First-principles data

According to DFT-LDA, tetragonal LiMgAs [P4/nmm] has a calculated band gap of 0.00 eV.
According to GGA-PBEsol, a 2D sheet of vanadium(IV) sulfide (two layers, turned 180°, S over V) has a calculated band gap of 0.00 eV.
Measurements on GaN (P63mc) find a band gap of 3.36 eV (hexagonal, 300 K). At the HSE06@PBE level, gallium(III) nitride shows a calculated band gap of 2.92 eV.
According to HSE, a sheet of WSTe (two layers, turned 180°, S over W) has a calculated band gap of 0.50 eV.
At the PBE0 level, trigonal Zn2SeS [P3m1] (4 + 4 superlattice) shows a calculated band gap of 3.05 eV.
According to DFT-LDA, TaNbC2 [P321] has a calculated band gap of 0.00 eV.
As measured, AlP (F-43m) has a band gap of 2.5 eV (sphalerite, 298 K). According to B3PW91, zinc-blende aluminium phosphide [F-43m] has a calculated band gap of 2.86 eV.
According to PBE0+D3(BJ)-ATM, a 2D sheet of InGaTe2 (two layers, parallel, Te over Te) has a calculated band gap of 2.37 eV.
According to DFT-LDA, Ru2Co2Zn2SiGe [P-4m2] (2 + 2 superlattice) has a calculated band gap of 0.00 eV.
According to HSE06@PBE, Sn2TeS3 [C2] has a calculated band gap of 2.28 eV.
At the PBE0@PBE level, rhombohedral ZnHgHf2O6 [R32] (1 + 1 superlattice) shows a calculated band gap of 4.21 eV.
At the GW (G0W0 from PBE) level, Sr2ZrTiO6 [P4/mmm] (1 + 1 superlattice) shows a calculated band gap of 3.51 eV.